Simulation summary

W3Sn2 (Pmma, orthorhombic)
functional: r2SCAN
mass per unit volume: 11.40 g/cm³
energy above the convex hull of competing phases: 68 meV atom⁻¹
energy of cohesion: 6.02 eV per atom
density of states at the Fermi level: 0.30 per eV per atom

spinel ZnAl2Se4
functional: r2SCAN
mass per unit volume: 4.87 g/cm³
energy above the convex hull of competing phases: 42 meV atom⁻¹
energy of cohesion: 3.63 eV per atom
measured: density 4.84 g/cm³ (spinel, high-pressure phase, made at 4.5 GPa and 400 C, X-ray density)

Cu2HfO5 (P21/m, monoclinic)
functional: r2SCAN
mass per unit volume: 7.29 g/cm³
energy above the convex hull of competing phases: 71 meV atom⁻¹
energy of cohesion: 5.29 eV per atom

Ca2TiSe4 (Cm, monoclinic)
functional: r2SCAN
mass per unit volume: 4.08 g/cm³
energy above the convex hull of competing phases: 59 meV atom⁻¹
energy of cohesion: 4.53 eV per atom
density of states at the Fermi level: 0.12 per eV per atom

Ba2NiRuTe6 (P21, monoclinic)
functional: r2SCAN
mass per unit volume: 6.24 g/cm³
energy above the convex hull of competing phases: 76 meV atom⁻¹
energy of cohesion: 3.82 eV per atom
density of states at the Fermi level: 0.22 per eV per atom

DyNiPtO4 (Pnma, orthorhombic)
functional: r2SCAN+U
mass per unit volume: 10.15 g/cm³
energy above the convex hull of competing phases: 294 meV atom⁻¹

Zn2SnSiN4 (Pmn21, orthorhombic)
functional: r2SCAN+rVV10
mass per unit volume: 5.95 g/cm³
energy above the convex hull of competing phases: 19 meV atom⁻¹
energy of cohesion: 4.42 eV per atom

Al4Si3 (R3)
functional: r2SCAN
mass per unit volume: 3.06 g/cm³
energy above the convex hull of competing phases: 259 meV atom⁻¹
energy of cohesion: 3.79 eV per atom
density of states at the Fermi level: 0.37 per eV per atom

In2V2Te5 (P63/mmc, hexagonal)
functional: r2SCAN+rVV10
mass per unit volume: 5.87 g/cm³
energy above the convex hull of competing phases: 3 meV atom⁻¹
energy of cohesion: 3.59 eV per atom

alpha-Cu2V2O7
functional: r2SCAN
mass per unit volume: 4.03 g/cm³
energy above the convex hull of competing phases: 8 meV atom⁻¹
energy of cohesion: 5.25 eV per atom
measured: density 3.969 g/cm³ (α, single crystal, measured density)

Hf4CrGa3N (P-31m, trigonal)
functional: r2SCAN
mass per unit volume: 11.32 g/cm³
energy above the convex hull of competing phases: -6 meV atom⁻¹
energy of cohesion: 5.53 eV per atom
density of states at the Fermi level: 0.25 per eV per atom

NdTi5Sb (R3m)
functional: r2SCAN
mass per unit volume: 5.49 g/cm³
energy above the convex hull of competing phases: 254 meV atom⁻¹
density of states at the Fermi level: 0.79 per eV per atom